Computed values

Formula  Case  Functional  Remark  Result
clean Mo(110) surface  band of the antisymmetric C-H stretch of CH2 bonded to C and Zn (mixed with the antisymmetric C-H stretch of CH3 bonded to C; one mode per cell) at the reacting site after the step ZnEt2 → ZnEt* + Et*, 1.1 nm² surface cell  r²SCAN+rVV10  the product may have lower forms  average interatomic distance in the bonds that stretch 1.096 Å; Cartesian IFC between the bonded atoms in the bond direction 29.2 eV/Å²; relative contribution of the named vibration to the band 68 %
α-cristobalite SiO2(101) with 4.9 single silanols per nm²  band of the Si-O stretch of OH bonded to Hf and Si (one mode per cell) at the reacting site after the step O-HfBr3* + H2S → O-HfBr2(SH)* + HBr (earlier: HfBr4 binds at O-H and loses Br as HBr), 1.6 nm² cell  PBEsol  the product may have lower forms  average interatomic distance in the bonds that stretch 1.688 Å
H-saturated Si₀.₅Ge₀.₅(100)-(2×1) with one H per dimerized surface atom  band of the symmetric Hf-N stretch of N bonded to two C and Hf (mixed with the rock of CH3 bonded to N; symmetric N-C stretch of CH3 bonded to N; one mode per cell) at the reacting site after the step Si-H* + Hf(NMe2)4 → Si-Hf(NMe2)3* + HNMe2, 1.2 nm² surface cell  r²SCAN+rVV10  one random arrangement of the alloy; the product may have lower forms  average interatomic distance in the bonds that stretch 2.010 Å; Cartesian IFC between the bonded atoms in the bond direction 20.0 eV/Å²; relative contribution of the named vibration to the band 47 %
hydroxylated α-Al2O3(0001), with 15.3 bridging OH per nm²  band of the Al-O stretch of OH bonded to two Al and Hf (the higher in wavenumber of 2 such; one mode per cell) at the reacting site after the step O-H* + O-HfCl3* → (O)2HfCl2* + HCl (earlier: HfCl4 binds at O-H and loses Cl as HCl), 1.4 nm² cell  rev-vdW-DF2  the product may have lower forms  average interatomic distance in the bonds that stretch 1.827 Å